DFT results

formula, symmetry, case, functional, remark, result, measured
cubic ordered Ba0.5Sr0.5NbO3, Fm-3m, -, PBE, -, density 6.128 g/cm^3; avg. NN distance r_NN 2.217 Å; lattice parameter a 8.189 Å; average of the 6 shortest interatomic distances from the Nb site 2.047 Å, -
monoclinic ordered In0.5AlGa0.5Se3, Cm, -, PBE, -, density 4.439 g/cm^3; avg. NN distance r_NN 2.458 Å; lattice parameter a 19.19 Å; lattice parameter b 3.825 Å; cell parameter along the c axis 7.377 Å; interaxial angle β in the conventional cell 100.1 °, -
monoclinic ordered ReS0.5Se0.25Te1.25, Pm, -, rev-vdW-DF2, -, density 9.389 g/cm^3; avg. NN distance r_NN 2.531 Å; lattice parameter a 6.146 Å; lattice parameter b 3.241 Å; cell parameter along the c axis 13.55 Å; interaxial angle β in the conventional cell 90.47 °, -
tetragonal magnesium peroxide, I4_1/amd, -, PBE, -, density 2.442 g/cm^3; avg. NN distance r_NN 1.997 Å; lattice parameter a 3.955 Å; cell parameter along the c axis 9.790 Å; smallest separation between any magnesium atom and another atom 1.997 Å, MgO2 (Pa-3): density 3.3 g/cm³
tetragonal Zn6YLiP5, I4mm, -, PBE, -, density 4.370 g/cm^3; avg. NN distance r_NN 2.533 Å; lattice parameter a 3.874 Å; cell parameter along the c axis 32.56 Å; average of the 20 shortest interatomic distances from the Li site 3.672 Å, -
trigonal Sn2CuAg, P3m1, -, PBEsol, -, density 8.381 g/cm^3; avg. NN distance r_NN 2.648 Å; lattice parameter a 4.207 Å; average of the 8 shortest interatomic distances from the Ag site 2.801 Å, -
Sn5Si3, P3m1, -, r2SCAN, -, density 4.834 g/cm^3; avg. NN distance r_NN 2.605 Å; lattice parameter a 4.330 Å; cell parameter along the c axis 28.68 Å; average of the 4 shortest interatomic distances from the Sn site 2.728 Å, -
cubic CdLu2S4, Fd-3m, ε_biax = -0.8% in the (001) plane, r2SCAN, -, density 5.809 g/cm^3; avg. NN distance r_NN 2.585 Å; shortest center-to-vertex distance in the Lu coordination polyhedron 2.674 Å; longest Lu bond length in the first coordination shell 2.683 Å; relative change in the (001) interplanar spacing 1.009 %, "unstrained CdLu2S4 (spinel, Fd-3m): density 5.91 g/cm³ (calculated from lattice parameters)"
orthorhombic HInO2, Pnnm, -, LDA, -, density 6.403 g/cm^3; avg. NN distance r_NN 1.451 Å; lattice parameter a 4.491 Å; lattice parameter b 5.237 Å; cell parameter along the c axis 3.260 Å; smallest separation between any indium atom and another atom 2.167 Å, HInO2 (Pmn21): density 6.25 g/cm³ (X-ray density)
tetragonal Al3W, I4/mmm, -, PBEsol, -, density 7.367 g/cm^3; avg. NN distance r_NN 2.696 Å; lattice parameter a 3.813 Å; cell parameter along the c axis 8.209 Å; average of the 12 shortest interatomic distances from the W site 2.766 Å, -
monoclinic GaCuI4, P2/m, -, PBE+D3(BJ), -, density 5.858 g/cm^3; avg. NN distance r_NN 2.808 Å; lattice parameter a 6.604 Å; lattice parameter b 3.988 Å; cell parameter along the c axis 6.899 Å; interaxial angle β in the conventional cell 90.98 °, -
orthorhombic Bi2Sn2Pb4O13, Imm2, -, PBEsol, -, density 8.855 g/cm^3; avg. NN distance r_NN 2.145 Å; lattice parameter a 7.599 Å; lattice parameter b 7.720 Å; cell parameter along the c axis 10.82 Å; average of the 6 shortest interatomic distances from the Bi site 2.111 Å, -
trigonal Pd5Ru2Ge2Si2, P3m1, -, PBEsol, -, density 9.469 g/cm^3; avg. NN distance r_NN 2.478 Å; lattice parameter a 4.112 Å; cell parameter along the c axis 11.20 Å; mean radius of the first coordination shell around the palladium site 2.766 Å, -
HfSTe, P-6m2, -, PBE+D3(BJ), -, density 7.626 g/cm^3; avg. NN distance r_NN 2.726 Å; lattice parameter a 3.616 Å; cell parameter along the c axis 13.01 Å; average of the 6 shortest interatomic distances from the Hf site 2.726 Å, -
alpha-iron, -, -, PBEsol, -, density 8.589 g/cm^3; avg. NN distance r_NN 2.412 Å; lattice parameter a 2.785 Å; average of the 8 shortest interatomic distances from the Fe site 2.412 Å, "density 7.8 g/cm³ (99.98% pure), a = 2.87 Å (298 K)"
zinc-blende AlAs, F-43m, +0.75% biaxial strain in the (001) plane, PBEsol, -, density 3.665 g/cm^3; avg. NN distance r_NN 2.466 Å; shortest center-to-vertex distance in the Al coordination polyhedron 2.466 Å; longest Al bond length in the first coordination shell 2.466 Å; relative change in the (001) interplanar spacing -0.766 %, "unstrained AlAs (sphalerite, F-43m): density 3.732 g/cm³ (293 K, X-ray density)"
MnNi2Al, Fm-3m, +1.5% uniaxial strain along [001], PBEsol, -, density 7.097 g/cm^3; avg. NN distance r_NN 2.474 Å; shortest center-to-vertex distance in the Al coordination polyhedron 2.474 Å; longest Al bond length in the first coordination shell 2.474 Å; ⟨ε_⊥⟩ -0.685 %, -
InNaO, P4/mmm, -, PBEsol, -, density 5.134 g/cm^3; avg. NN distance r_NN 2.270 Å; lattice parameter a 3.346 Å; cell parameter along the c axis 4.444 Å; average of the 2 shortest interatomic distances from the Na site 2.366 Å, -
BaPbSn2O6, Cm, -, r2SCAN, -, density 8.087 g/cm^3; avg. NN distance r_NN 2.166 Å; lattice parameter a 5.839 Å; lattice parameter b 5.806 Å; cell parameter along the c axis 8.213 Å; interaxial angle β in the conventional cell 90.00 °, -
Mo3SiC4, P-43m, -, PBEsol, -, density 6.278 g/cm^3; avg. NN distance r_NN 1.931 Å; lattice parameter a 4.583 Å; average of the 4 shortest interatomic distances from the Mo site 2.024 Å, -
trigonal NbHf2C3, P-3m1, -, PBE, -, density 11.09 g/cm^3; avg. NN distance r_NN 2.287 Å; lattice parameter a 3.248 Å; cell parameter along the c axis 7.963 Å; average of the 6 shortest interatomic distances from the Hf site 2.314 Å, -
PbSrTi2O6, P4/mmm, -, PBE, -, density 6.530 g/cm^3; avg. NN distance r_NN 2.136 Å; lattice parameter a 3.954 Å; cell parameter along the c axis 7.915 Å; average of the 12 shortest interatomic distances from the Pb site 2.816 Å, -
monoclinic Zn3Cd4BeSe8, Pm, -, LDA, -, density 5.691 g/cm^3; avg. NN distance r_NN 2.409 Å; lattice parameter a 7.028 Å; lattice parameter b 4.017 Å; cell parameter along the c axis 13.30 Å; interaxial angle β in the conventional cell 90.43 °, -
MgMnTe2, P-3m1, -, PBE, not the ground state, density 5.386 g/cm^3; avg. NN distance r_NN 2.941 Å; lattice parameter a 4.196 Å; cell parameter along the c axis 6.762 Å; average of the 6 shortest interatomic distances from the Te site 2.954 Å, -